First-principles data

| crystal | system | theory | remark | result |
|---|---|---|---|---|
| Pca2₁ Hf<sub>0.5</sub>Zr<sub>0.5</sub>O<sub>2</sub> with 6.25% Sc on cation sites, compensated by vacancies on 1.56% of O sites | (001) film, in-plane biaxial strain -3%, a single quasi-random Hf<sub>15</sub>Zr<sub>15</sub>Sc<sub>2</sub>O<sub>63</sub> configuration | r2SCAN+rVV10 | not checked against measurements | computed electronic band gap (counting any defect levels) 3.9 eV |
| antipolar orthorhombic (Pbca) ZrO2 with Y on 6.25% of the cation sites and compensating vacancies on 1.56% of the O sites | clamped to the polar phase's (001) plane at -2% biaxial strain, in its own lowest orientation, one quasi-random Zr30Y2O63 cell | PBEsol | not checked against measurements | computed electronic band gap (counting any defect levels) 3.5 eV |
| vacancy-compensated ZrO<sub>2</sub>:Y (space group P42/nmc, 12.5 at.% Y on a cation basis, 3.12% of O sites empty, dopants successively filling neighboring cation planes ⊥ b of the polar phase) | Zr<sub>28</sub>Y<sub>4</sub>O<sub>62</sub> periodic cell, no epitaxial constraint, relaxed lattice | HSE06 | not checked against measurements; the tetragonal cell is distorted, and is tetragonal only on average | computed electronic band gap (counting any defect levels) 5.5 eV |
| tetragonal (P42/nmc) Hf0.5Zr0.5O2 with uncompensated vacancies on 6.25% of the O sites | stress-free, one quasi-random Hf16Zr16O60 cell | PBEsol | not checked against measurements | computed electronic band gap (counting any defect levels) 0.7 eV |
| Hf<sub>0.25</sub>Zr<sub>0.75</sub>O<sub>2</sub> (Pca2₁) | all stresses relaxed to zero, one SQS model Zr<sub>24</sub>Hf<sub>8</sub>O<sub>64</sub>, homogeneous (not domain-wall) switching with polar and spacer layers swapped | HSE06 on r2SCAN+rVV10 geometries | another path to the same state is lower | computed electronic band gap (at the transition state) 6.3 eV |
| t-ZrO<sub>2</sub> (space group P42/nmc) co-doped with 6.25% Y and 6.25% Gd on cation sites plus 3.12% compensating V_O per O site | zero stress, one Zr<sub>28</sub>Y<sub>2</sub>Gd<sub>2</sub>O<sub>62</sub> special quasirandom structure (SQS) | r2SCAN | not checked against measurements; 4f levels left out | computed electronic band gap (counting any defect levels) 4.4 eV |
| wurtzite AlN with B on 4.17% of the cation sites | stress-free, one quasi-random Al46B2N48 cell, lowest unconstrained path found for polarization reversal in 48 formula units | HSE06 on r2SCAN+rVV10 geometries | - | computed electronic band gap (at the transition state) 5.2 eV |
| layered hexagonal phase of Al<sub>0.75</sub>Sc<sub>0.25</sub>N with a lanthanum cation fraction of 8.33%, constrained to stay flat | zero stress, one Al<sub>32</sub>Sc<sub>12</sub>La<sub>4</sub>N<sub>48</sub> special quasirandom structure (SQS) | HSE06 on r2SCAN+rVV10 geometries | this method missed its lab check | computed electronic band gap (counting any defect levels) 2.6 eV |
| Pca2₁ HfO<sub>2</sub> with 3.12% Sr on cation sites, compensated by vacancies on 1.56% of O sites | (111) thin film, in-plane biaxial strain -2%, one Hf<sub>31</sub>SrO<sub>63</sub> quasirandom supercell, homogeneous ferroelectric switching with the path passing through the tetragonal polymorph | HSE06 on r2SCAN+rVV10 geometries | the tetragonal structure is distorted | computed electronic band gap (at the transition state) 5.6 eV |
| layered hexagonal (held flat) AlN with Mg on 33.3% of the cation sites and Ta on 16.7% of the cation sites | stress-free, one quasi-random Al24Mg16Ta8N48 cell | HSE06 on r2SCAN+rVV10 geometries | this method missed its lab check | computed electronic band gap (counting any defect levels) 2.3 eV |
| R-stacked bilayer of trigonal prismatic MoSe<sub>2</sub> with the top-layer anions directly above the bottom-layer metal atoms | under +1% biaxial strain, stacking listed bottom to top, anions in uppercase | HSE06 on r2SCAN+rVV10 geometries | not checked against measurements | computed electronic band gap 1.5 eV |
| layered hexagonal (held flat) Al0.83Sc0.17N with In on 8.33% of the cation sites | stress-free, one quasi-random Al36Sc8In4N48 cell | r2SCAN | the same calculation in HSE06 missed its lab check | computed electronic band gap (counting any defect levels) 2.7 eV |